At the r²SCAN, harmonic level, rhombohedral NaAcPo₂ (R3̄m) (element: Na) shows a r2SCAN rms vibrational amplitude of Na per Cartesian direction at 298 K of 0.187 angstrom.